Compound & Space group & System & Method & Remark & Resistivity ρ at 300 K [micro-ohm cm] \\
\hline
V5Mo3 & Pmm2 & on the lattice of Ti5Mo3 & GGA-PBEsol & - & 23 \\
La$_2$Ag$_3$In & Cm & - & GGA-PBEsol & - & 68 \\
Nb$_4$CN$_2$ & I$\bar{4}$m2 & - & GGA-PBEsol & - & 37 \\
Y3InN & Pm-3m & +2.25% biaxial strain in the (001) plane & GGA-PBEsol & - & 26 \\
CaCuAg & Imma & - & r²SCAN & - & 19 \\
Y3RuAl3Si2 & P-62m & - & r²SCAN & doubtful & 56 \\
IrPd$_3$ & I4/mmm & - & r²SCAN & - & 14 \\
BaZn$_2$ & P6/mmm & - & r²SCAN & - & 33 \\
Ni$_6$Ge$_2$Si & P$\bar{6}$2m & +1% (0001) biaxial strain & GGA-PBEsol & - & 15 \\
SrC$_6$ & R$\bar{3}$m & - & GGA-PBEsol & - & 14 \\
NbW2MoC4 & Cmm2 & - & r²SCAN & - & 18 \\
V$_5$Pd & Cmmm & - & r²SCAN & - & 27 \\
TiZrSb & I4mm & - & r²SCAN & - & 55 \\
Ca2GeSi & Amm2 & - & r²SCAN & - & 39 \\
CaCuAl$_6$ & P4/mmm & - & GGA-PBEsol & - & 13 \\
IrRhZnSi & F-43m & - & r²SCAN & - & 15 \\
YScCSe & P$\bar{3}$m1 & - & GGA-PBEsol & doubtful & 91 \\
Mg4LaSi3 & P4/mmm & - & GGA-PBEsol & - & 25 \\
Sc$_3$HfAl$_8$ & P3m1 & - & GGA-PBEsol & - & 27 \\
NbAu & Cmme & - & GGA-PBEsol & - & 13 \\
Pd4GeSi & P4mm & - & GGA-PBEsol & - & 25 \\
YAu$_2$In & Fm$\bar{3}$m & in the ZrAu$_2$In lattice & GGA-PBEsol & - & 17 \\
HfZrN & P3m1 & - & r²SCAN & - & 58 \\
Sc2ZnSb & Amm2 & on the lattice of Y2ZnSb & GGA-PBEsol & - & 59 \\